HfO2, primary Hf recoil, baddeleyite, monoclinic angle β = 99°, a < b < c, 7 O nearest neighbours, 192-atom box at 0 K, PKA kicked along [-1 0.71 -0.52], 22° off the direction to a bonded neighbour, path passing 0.8 Å from the O atom 4.9 Å in front
functional: r2SCAN molecular dynamics
maximum PKA displacement at a recoil energy of 35.7 eV: 2.85 Å

InP [F-43m], primary In recoil, PKA bonded to 4 P, 144-atom supercell, 0 K, recoil along [0.34 0.92 -1], 49° from the direction to a bonded neighbor, impact parameter 1.0 Å relative to the In atom 4.0 Å ahead
functional: r2SCAN molecular dynamics
maximum PKA displacement at a recoil energy of 6.91 eV: 2.43 Å
maximum PKA displacement at a recoil energy of 8.29 eV: 2.68 Å
maximum PKA displacement at a recoil energy of 9.95 eV: 2.99 Å
maximum PKA displacement at a recoil energy of 11.9 eV: 3.47 Å
maximum PKA displacement at a recoil energy of 13.1 eV: 3.99 Å
maximum PKA displacement at a recoil energy of 14.3 eV: 5.40 Å

AlF3, primary F recoil, α-AlF3, 2-fold coordinated by Al, 176-atom supercell at 0 K, recoil along [-0.74 -0.26 1 0.58], 97° from the nearest bond direction, impact parameter 0.1 Å to the F atom 2.9 Å ahead
functional: r2SCAN molecular dynamics
maximum PKA displacement at a recoil energy of 11.9 eV: 1.62 Å
maximum PKA displacement at a recoil energy of 14.3 eV: 1.71 Å
maximum PKA displacement at a recoil energy of 17.2 eV: 1.81 Å
maximum PKA displacement at a recoil energy of 20.6 eV: 3.28 Å
maximum PKA displacement at a recoil energy of 22.6 eV: 3.21 Å
maximum PKA displacement at a recoil energy of 24.8 eV: 3.27 Å

Si2N2O, recoiling Si atom, sinoite structure, axes c < b < a, bonded to 3 N and 1 O, 200-atom cell at 0 K, kicked along [-0.32 1 -0.84], 36° from pointing at a bonded neighbour, on a line that passes 1.0 Å from the O atom 3.6 Å ahead
functional: r2SCAN molecular dynamics
maximum PKA displacement at a recoil energy of 11.9 eV: 0.97 Å
maximum PKA displacement at a recoil energy of 17.2 eV: 1.48 Å
maximum PKA displacement at a recoil energy of 20.6 eV: 2.48 Å
maximum PKA displacement at a recoil energy of 24.8 eV: 2.72 Å
maximum PKA displacement at a recoil energy of 27.1 eV: 2.84 Å
maximum PKA displacement at a recoil energy of 29.7 eV: 2.98 Å

GaP [F-43m], recoiling P atom, bonded to 4 Ga, 144-atom cell at 0 K, kicked about 3° off [-1-1-1], 3° from pointing at a bonded neighbour, on a line that passes 0.1 Å from the Ga atom 2.4 Å ahead
functional: r2SCAN molecular dynamics
maximum PKA displacement at a recoil energy of 6.91 eV: 1.35 Å
maximum PKA displacement at a recoil energy of 8.29 eV: 1.53 Å
maximum PKA displacement at a recoil energy of 9.95 eV: 1.67 Å
maximum PKA displacement at a recoil energy of 11.9 eV: 1.79 Å

S2W, primary W recoil, 2H polytype, 6-fold S-coordinated, 150-atom supercell at 0 K, r2SCAN+rVV10 lattice constants, recoil along [0.69 0.31 -1 -0.51], 31° from the nearest bond direction, impact parameter 1.2 Å to the S atom 2.1 Å ahead
functional: r2SCAN molecular dynamics
maximum PKA displacement at a recoil energy of 6.91 eV: 0.90 Å
maximum PKA displacement at a recoil energy of 11.9 eV: 1.77 Å
maximum PKA displacement at a recoil energy of 14.3 eV: 2.16 Å
maximum PKA displacement at a recoil energy of 15.7 eV: 2.52 Å
maximum PKA displacement at a recoil energy of 17.2 eV: 3.27 Å